At the r2SCAN level, Ba<sub>2</sub>BeP<sub>2</sub>O<sub>8</sub> [Pc] shows a crystal density of 4.20 g/cc, a signed distance to the hull of all other phases (positive above) of 53 meV atom⁻¹ and a cohesive energy of 5.86 eV per atom. According to r2SCAN, Pd<sub>2</sub>Mg<sub>2</sub>Sr [I4/mmm] has a crystal density of 5.24 g/cc, a signed distance to the hull of all other phases (positive above) of 29 meV atom⁻¹, a cohesive energy of 3.26 eV per atom and a Fermi-level density of states of 0.35 per eV per atom. According to r2SCAN, GaPdRhTi [F-43m] has a crystal density of 9.35 g/cc, a signed distance to the hull of all other phases (positive above) of 60 meV atom⁻¹, a cohesive energy of 5.02 eV per atom and a Fermi-level density of states of 0.79 per eV per atom. According to r2SCAN+rVV10, Tl2PdTeS [Pmc21] has a crystal density of 8.52 g/cc, a cohesive energy of 3.33 eV per atom and a Fermi-level density of states of 0.072 per eV per atom. According to r2SCAN+rVV10, PdP4S5 [P21/m] has a crystal density of 2.82 g/cc, a signed distance to the hull of all other phases (positive above) of 105 meV atom⁻¹ and a cohesive energy of 3.60 eV per atom. According to r2SCAN, AlPN<sub>2</sub> [Cc] has a crystal density of 2.75 g/cc, a signed distance to the hull of all other phases (positive above) of 116 meV atom⁻¹ and a cohesive energy of 5.01 eV per atom. According to r2SCAN+D4, vanadyl hydroxide [Amm2] has a crystal density of 3.36 g/cc and a signed distance to the hull of all other phases (positive above) of 6 meV atom⁻¹. Experimentally, VO(OH)2 (duttonite, C2/c) has a density of 3.24 g/cm³. According to r2SCAN, YIr3C [Pm-3m] has a crystal density of 15.32 g/cc and a Fermi-level density of states of 0.357 per eV per atom. At the r2SCAN level, Li3Zn [Fm-3m] shows a crystal density of 2.19 g/cc, a signed distance to the hull of all other phases (positive above) of 27 meV atom⁻¹, a cohesive energy of 1.63 eV per atom and a Fermi-level density of states of 0.43 per eV per atom. According to PBEsol, Be<sub>2</sub>Pd<sub>2</sub>Th [I4/mmm] has a crystal density of 9.92 g/cc and a Fermi-level density of states of 0.59 per eV per atom. According to r2SCAN, YIr3Ga2 [P6mm] has a crystal density of 12.99 g/cc, a signed distance to the hull of all other phases (positive above) of 13 meV atom⁻¹, a cohesive energy of 5.91 eV per atom and a Fermi-level density of states of 0.47 per eV per atom. According to r2SCAN+rVV10, CaCuAs [P63/mmc] has a crystal density of 5.05 g/cc, a signed distance to the hull of all other phases (positive above) of -86 meV atom⁻¹ and a cohesive energy of 4.08 eV per atom. At the r2SCAN+rVV10 level, CaBi2Se4 [I-4m2] shows a crystal density of 6.39 g/cc and a cohesive energy of 3.45 eV per atom. According to r2SCAN, magnesium metaphosphate [C2] has a crystal density of 2.50 g/cc, a signed distance to the hull of all other phases (positive above) of 47 meV atom⁻¹ and a cohesive energy of 5.38 eV per atom. Experimentally, MgP2O6 (amorphous) has a density of 2.43 g/cm³ (melt-quenched glass). At the r2SCAN level, Mo<sub>2</sub>NbTi<sub>2</sub> [I4/mmm] shows a crystal density of 7.67 g/cc, a signed distance to the hull of all other phases (positive above) of 75 meV atom⁻¹, a cohesive energy of 5.44 eV per atom and a Fermi-level density of states of 1.26 per eV per atom. According to r2SCAN, Lu2Rh3Cd [P-3m1] has a crystal density of 12.15 g/cc, a signed distance to the hull of all other phases (positive above) of -16 meV atom⁻¹, a cohesive energy of 5.16 eV per atom and a Fermi-level density of states of 0.19 per eV per atom. At the r2SCAN level, antiperovskite PdNi<sub>3</sub>N shows a crystal density of 9.22 g/cc, a signed distance to the hull of all other phases (positive above) of -5 meV atom⁻¹, a cohesive energy of 4.58 eV per atom and a Fermi-level density of states of 1.19 per eV per atom. According to r2SCAN+rVV10, BaMgS2 [Cmc21] has a crystal density of 3.60 g/cc, a signed distance to the hull of all other phases (positive above) of 22 meV atom⁻¹ and a cohesive energy of 4.60 eV per atom. At the r2SCAN+rVV10 level, TlLuS2 [R-3m] shows a crystal density of 7.49 g/cc, a signed distance to the hull of all other phases (positive above) of -44 meV atom⁻¹ and a cohesive energy of 4.96 eV per atom. According to r2SCAN+rVV10, CsCuMgTe2 [P2/m] has a crystal density of 5.10 g/cc and a cohesive energy of 3.23 eV per atom. At the r2SCAN+rVV10 level, dipotassium sulfide [Fm-3m] shows a crystal density of 1.84 g/cc, a signed distance to the hull of all other phases (positive above) of -173 meV atom⁻¹ and a cohesive energy of 2.91 eV per atom. Measurements on it find a density of 1.805 g/cm³ (C1 (antifluorite)) and a cohesive energy of 2.89 eV per atom (heats of formation). At the r2SCAN level, Li<sub>3</sub>ScB<sub>2</sub>O<sub>6</sub> [P-3] shows a crystal density of 2.68 g/cc and a cohesive energy of 5.95 eV per atom. According to r2SCAN, CaSrN [P-3m1] has a crystal density of 2.93 g/cc, a signed distance to the hull of all other phases (positive above) of 22 meV atom⁻¹, a cohesive energy of 3.66 eV per atom and a Fermi-level density of states of 0.26 per eV per atom. At the r2SCAN level, CaBeSiH [P4/nmm] shows a crystal density of 2.25 g/cc, a signed distance to the hull of all other phases (positive above) of 138 meV atom⁻¹, a cohesive energy of 3.52 eV per atom and a Fermi-level density of states of 0.25 per eV per atom.